formula	system	functional	mean linear eigenstrain of the cell [%]	relative change in lattice parameter per unit dopant concentration [Å3]
c-Ge (Fd-3m) containing 1.4×10²¹ Mg atoms per cm³ on lattice sites (3.12 at.%)	neutral dopants in a periodic supercell, undoped r2SCAN lattice parameters	r²SCAN	0.433	3.17
Si (Fd-3m) with V on 0.781% of the Si sites (3.9×10²⁰ cm⁻³)	periodic array of neutral dopants, at the undoped r2SCAN lattice	r²SCAN	0.082	2.11